A vacancy–N defect pair (V(O)–N(O)) in HfZrO₄ (HZO) (Pc, No. 7) (polar orthorhombic phase, alternating Hf and Zr (001) planes, charge state -1, at the O site coordinated by 2 Hf (2.12–2.24 Å) and 2 Zr (2.15–2.26 Å) and the O site coordinated by 2 Hf (2.13–2.25 Å) and 2 Zr (2.13–2.26 Å)) was studied in r2SCAN meta-GGA, where its Bader charge of Zr (one atom 3.0 Å from the defect's centre) equals 2.06 e, its Bader charge of Zr (one atom 3.1 Å from the defect's centre, the lower in value of 2 sorts there) equals 2.49 e, its Bader charge of Zr (mean over 2 atoms 3.1 Å from the defect's centre, the higher in value of 2 sorts there) equals 2.62 e, its Bader charge of O (one atom 3.1 Å from the defect's centre) equals -1.34 e, its Bader charge of O (one atom 3.3 Å from the defect's centre) equals -1.34 e and its Bader charge of O (one atom 3.7 Å from the defect's centre) equals -1.37 e.
Ir on Zr's site in monoclinic ZrO2 (P21/c) (charge -1) was studied in r2SCAN meta-GGA, where its Bader charge of Zr (one atom 3.9 Å from the defect's centre) equals 2.63 e, its Bader charge of O (one atom 5.4 Å from the defect's centre) equals -1.29 e and its Bader charge of O (one atom 5.5 Å from the defect's centre) equals -1.31 e.